Computed values

Sc3Zr in Pmm2 | PET-OMAD-S (machine-learned potential) | GH: 30.51 GPa | Young's modulus (Voigt–Reuss–Hill average): 77.80 GPa | Poisson's ratio (Voigt–Reuss–Hill average): 0.275 | polycrystalline longitudinal sound velocity: 4.915 km/s | polycrystalline shear wave velocity: 2.738 km/s | Debye temperature derived from elastic moduli: 318.9 K
3C-SiC in F-43m | r²SCAN | GH: 204.6 GPa | Young's modulus (Voigt–Reuss–Hill average): 471.9 GPa | total energy with respect to the P63mc structure: -0.04 meV/atom | Poisson's ratio (Voigt–Reuss–Hill average): 0.154 | Vickers hardness predicted by an empirical model: 30.89 GPa; vs expt.: shear modulus 191 GPa (β), Young's modulus 400 GPa (β, ceramic), Poisson's ratio 0.14 (3C (β)), Vickers hardness 26 GPa (β)
tetragonal In3NaP2Se2 in No. 115 | MACE-MPA-0 (machine-learned potential) | GH: 7.23 GPa | Young's modulus (Voigt–Reuss–Hill average): 20.40 GPa | elastic tensor component C11: 72.52 GPa | elastic tensor component C12: 18.86 GPa | elastic tensor component C13: 30.30 GPa | elastic tensor component C33: 45.49 GPa
tetragonal magnesium mercury nitride Mg2HgN2 in No. 139 | PET-OMat-S (machine-learned potential) | GH: 55.89 GPa | Young's modulus (Voigt–Reuss–Hill average): 142.1 GPa | elastic tensor component C11: 216.9 GPa | elastic tensor component C12: 16.46 GPa | elastic tensor component C13: 42.37 GPa | elastic tensor component C33: 317.6 GPa
orthorhombic PdRb2SeTe in No. 44 | PBEsol | GH: 10.32 GPa | Young's modulus (Voigt–Reuss–Hill average): 27.35 GPa | Poisson's ratio (Voigt–Reuss–Hill average): 0.325 | polycrystalline longitudinal sound velocity: 2.792 km/s | polycrystalline shear wave velocity: 1.422 km/s
rhombohedral SeTe4Zn5 in No. 160 | PET-OMat-S (machine-learned potential) | GH: 20.91 GPa | Young's modulus (Voigt–Reuss–Hill average): 54.28 GPa | elastic tensor component C11: 78.30 GPa | elastic tensor component C12: 32.07 GPa | elastic tensor component C13: 24.19 GPa | elastic tensor component C33: 85.01 GPa
chalcopyrite BeSnAs2 in I-42d | PET-OMAD-S (machine-learned potential) | GH: 36.28 GPa | Young's modulus (Voigt–Reuss–Hill average): 91.38 GPa | elastic tensor component C11: 96.23 GPa | elastic tensor component C12: 47.18 GPa | elastic tensor component C13: 46.62 GPa | elastic tensor component C33: 96.63 GPa
B2 RhY in Pm-3m | PBEsol | GH: 37.55 GPa | Young's modulus (Voigt–Reuss–Hill average): 102.1 GPa | elastic tensor component C11: 165.7 GPa | elastic tensor component C12: 99.49 GPa | elastic tensor component C44: 40.85 GPa | Poisson's ratio (Voigt–Reuss–Hill average): 0.360